Simulation summary

| Formula | Symmetry | Case | Theory | Volume per atom [Å³/atom] |
|---|---|---|---|---|
| Mn3Fe3Ga2 | C2/m | +0.8% biaxial strain in the (010) plane | PET-OMat-S (machine-learned potential) | 12.3 |